Simulation summary

With r2SCAN+rVV10, we obtain for the reaction HfCp(NMe2)3 → Hf(C5H5)(NMe2)2* + NMe2* (HfCp(NMe2)3 = (cyclopentadienyl)tris(dimethylamido)hafnium) at a full inhibitor layer of 1,3-dimethylimidazol-2-ylidene (bound by IMe → C5H7N2* + ½ H2; 3.4 per nm²), less one molecule per cell, on clean Cu(111) (1.48 nm² of surface per supercell) (remark: the inhibitors move aside, over an unknown barrier) a Bader charge of the reacting Cu atom at the transition state of 0.19 e, a Bader charge of the reacting Hf atom at the transition state of 2.23 e and a Bader charge of the reacting N atom at the transition state of -1.10 e.